1. monoclinic RbPBr6 (C2/m): hybrid DFT (HSE06) computed minimum direct band gap 1.720 eV
2. InGaAlSb3 (Pmm2): PET-OMat-S (machine-learned potential) (remark: without LO-TO splitting) highest-frequency Γ mode without LO–TO splitting 304 cm⁻¹
3. zinc blende ZnO, uniaxial strain ε = +1.2% along [001]: PET-OMAD-S (machine-learned potential) strain energy Es 0.305 meV per atom, uniaxial tensile stress (negative in compression) 0.709 GPa
4. orthorhombic CdMgBaGe2 (F222): WC N(E) within ~0.4 eV of EF 0.362 states/eV per atom
5. orthorhombic Au3Mo (Pmmn): PBEsol+DMFT largest paramagnetic-state d-shell local moment at long times 1.130 μB, maximum short-time (τ = 0) d-shell moment 2.186 μB, quasiparticle mass renormalization 1.772
6. tetragonal IrLaP (I4_1md): optB88-vdW cell volume per atom 21 Å³/atom
7. KNbS2 (P-6m2): RPA@r2SCAN E_f -1.4 eV atom⁻¹
8. monoclinic ordered Mg0.25Cd0.25Zn0.5S (Cm), biaxial ε∥ = +2.4%, (001) plane: r2SCAN+SOC cell volume per atom 22 Å³/atom
9. tetragonal ZnHg2Se2Te (I-4m2): revPBE0 cell volume per atom 30 Å³/atom
10. orthorhombic Ga4Pt2AlSr (Amm2): TPSS (remark: doubtful: it includes the strain energy of another functional's geometry) E_f -0.5 eV atom⁻¹
11. tetragonal In4Ag2Zr (P4/mmm): DFT (r2SCAN) ab-plane electron-phonon resistivity at room temperature 14.97 μΩ-cm, c-axis electron-phonon resistivity at room temperature 29.65 μΩ-cm, electron-phonon coupling parameter 0.409, average distance an electron travels between collisions at room temperature 10.56 nm
12. tetragonal ordered Cd0.25Zn0.75O (P-4m2): MACE-MPA-0 (machine-learned potential) shear modulus (VRH average) 32.34 GPa, E_VRH 88.68 GPa, second-order elastic constant C11 176.4 GPa, second-order elastic constant C12 63.80 GPa, second-order elastic constant C13 103.2 GPa, second-order elastic constant C33 139.5 GPa
13. zinc-blende SiGe (F-43m), +1.5% uniaxial strain along [110]: DFT (PBEsol) cell volume per atom 21 Å³/atom
14. tetragonal CaMg5N2Bi2 (I4/mmm): PET-OMAD-S (machine-learned potential) cell volume per atom 18 Å³/atom
15. trigonal Al2InN3 (P-3m1), pressure: 1.5 GPa: WC computed bandgap 2.4 eV
16. tetragonal AgVZr (P4/nmm): DFT (r2SCAN) E_f 0.0 eV atom⁻¹
17. rhombohedral KNbO3 (R3m), +1% uniaxial strain along [1-100]: DFT (r2SCAN) density ρ 4.588 g/cc, nearest-neighbor distance averaged over all atoms 2.062 Å [observed: unstrained KNbO3 (orthorhombic, Amm2): density 4.617 g/cm³]
18. PtSn (P213), on the lattice of RhSn: DFT (r2SCAN) N(E) within ~0.4 eV of EF 0.316 states/eV per atom
19. tetragonal Mo3Nb (P4_2/mmc): hybrid DFT (HSE06) cell volume per atom 16 Å³/atom
20. tetragonal InVHf2 (P4/mmm): optB86b-vdW cell volume per atom 19 Å³/atom
21. Nb3MoRu2 (P4/mmm): HSE12s (remark: doubtful) N(E) within ~0.2 eV of EF 0.455 states/eV per atom
22. hexagonal GaSr3PO3 (P6_3/mmc): DFT (r2SCAN) (remark: without LO-TO splitting) highest-frequency Γ mode without LO–TO splitting 813 cm⁻¹
23. monoclinic InSbS (C2/m): rVV10 cell volume per atom 30 Å³/atom
24. monoclinic SrLi2I4 (C2/m), keeping the Li2CaI4 lattice: PET-OMat-S (machine-learned potential) (remark: without LO-TO splitting) highest-frequency Γ mode without LO–TO splitting 319 cm⁻¹